Calculated properties

formula  system  theory  remark  result
substitutional N impurity at a lattice site 4.0 Å beneath the (110) surface of Rh  off-site relaxation of N  RPBE on rescaled rev-vdW-DF2 geometries  the same calculation in rev-vdW-DF2 missed its lab check on pure metals  substitution energy (N taken from gaseous NH3 minus 3/2 H2, Rh returned to solid Rh) 3.62 eV; segregation energy (from the like site 5.2 Å deep, negative if this site is favored) 0.07 eV
single Ta_Si defect 1.5 Å beneath the Si-terminated IrSi(011) surface  unit cell with b < a < c  RPBE on rescaled rev-vdW-DF2 geometries  the same calculation in rev-vdW-DF2 missed its lab check on pure metals; a whole plane shifted sideways, so it may depend on the slab's size  substitution energy (Ta taken from solid Ta, Si returned to solid Si) 1.00 eV
substitutional In impurity at a lattice site 4.6 Å beneath the (110) surface of Ta  -  BEEF-vdW on rescaled rev-vdW-DF2 geometries  the same calculation in rev-vdW-DF2 missed its lab check on pure metals  substitution energy (In taken from gaseous InH3 minus 3/2 H2, Ta returned to solid Ta) -1.65 eV
Zn_Co defect at a site 4.0 Å under the (0001) surface of ferromagnetically ordered Co  -  r²SCAN+rVV10 on rescaled rev-vdW-DF2 geometries  the same calculation in rev-vdW-DF2 missed its lab check on pure metals  substitution energy (Zn taken from solid Zn, Co returned to ferromagnetic solid Co) 0.26 eV
As in place of one Al atom 2.1 Å below the Al/Ni-terminated NiAl(110) surface  -  r²SCAN+rVV10 on rescaled rev-vdW-DF2 geometries  the same calculation in rev-vdW-DF2 missed its lab check on pure metals  substitution energy (As taken from gaseous AsH3 minus 3/2 H2, Al returned to solid Al) 0.89 eV; segregation energy (from the like site 4.2 Å deep, negative if this site is favored) -0.29 eV
Si-terminated NiSi2(111) with one Ni atom 3.8 Å below the surface replaced by Sn  -  RPBE on rescaled rev-vdW-DF2 geometries  the same calculation in rev-vdW-DF2 missed its lab check on pure metals; metastable, as a structure with a displaced host atom lies over 1 eV lower  substitution energy (Sn taken from solid α-Sn, Ni returned to ferromagnetic solid Ni) 4.83 eV
Mo in place of one Si atom in the top plane of the Si-terminated MnP-type RhSi(011) surface  unit cell with b < a < c  BEEF-vdW on rescaled rev-vdW-DF2 geometries  the same calculation in rev-vdW-DF2 missed its lab check on pure metals; magnetic, but relaxed without spin  substitution energy (Mo taken from solid Mo, Si returned to solid Si) 3.22 eV
Nb at an Ru site in a-Ru50Ta50  averaged over the different sites  r2SCAN meta-GGA  not checked against measurements; a learned potential made the glass; only 2 sites gave a value  substitution energy (against bulk Nb and bulk Ru) 0.58 eV
single B_Al defect 5.8 Å beneath the Al-terminated RuAl(100) surface  -  rev-vdW-DF2  this method missed its lab check on pure metals  substitution energy (B taken from gaseous BH3 minus 3/2 H2, Al returned to solid Al) 0.99 eV
single N_Al defect 4.0 Å beneath the Al-terminated Al3Ti(110) surface  off-site relaxation of N  RPBE on rescaled rev-vdW-DF2 geometries  the same calculation in rev-vdW-DF2 missed its lab check on pure metals  substitution energy (N taken from gaseous NH3 minus 3/2 H2, Al returned to solid Al) 1.55 eV
Pt in place of one Ir atom 2.3 Å below the Al/Ir-terminated IrAl(110) surface  -  rev-vdW-DF2  this method missed its lab check on pure metals  substitution energy (Pt taken from solid Pt, Ir returned to solid Ir) -0.16 eV; segregation energy (from the like site 4.4 Å deep, negative if this site is favored) -0.34 eV
Li at an Ti site in a-TiN  averaged over the different sites  RPBE on r²SCAN geometries  not checked against measurements; a learned potential made the glass  substitution energy (against bulk Li and bulk Ti) 1.03 eV
single substitutional Cl impurity in the surface plane of Mo(100)  off-site relaxation of Cl  BEEF-vdW on rescaled rev-vdW-DF2 geometries  the same calculation in rev-vdW-DF2 missed its lab check on pure metals; run without spin, though it may be magnetic; metastable, as the impurity lies lower away from the site  substitution energy (Cl taken from gaseous HCl minus ½ H2, Mo returned to solid Mo) -0.95 eV; segregation energy (from the like site 4.6 Å deep, negative if this site is favored) -5.33 eV
Br substituting for one Al atom at a depth of 2.1 Å in Al/Co-terminated CoAl(110)  -  rev-vdW-DF2  this method missed its lab check on pure metals  substitution energy (Br taken from gaseous HBr minus ½ H2, Al returned to solid Al) 4.52 eV; segregation energy (from the like site 4.1 Å deep, negative if this site is favored) -0.81 eV
I in place of one Ti atom 4.5 Å below the Si-terminated C49-TiSi2(021) surface  axes a < c < b, I relaxes off the site  BEEF-vdW on rescaled rev-vdW-DF2 geometries  the same calculation in rev-vdW-DF2 missed its lab check on pure metals; the real surface would probably be partly covered by its own adatoms; a host atom moved far off its site; metastable, as a structure with a displaced host atom lies over 1 eV lower  substitution energy (I taken from gaseous HI minus ½ H2, Ti returned to solid Ti) 6.76 eV
substitutional Mo impurity at a lattice site 2.2 Å beneath the (111) surface of Ir  -  RPBE on rescaled rev-vdW-DF2 geometries  the same calculation in rev-vdW-DF2 missed its lab check on pure metals  substitution energy (Mo taken from solid Mo, Ir returned to solid Ir) -1.68 eV; segregation energy (from the like site 4.4 Å deep, negative if this site is favored) -0.45 eV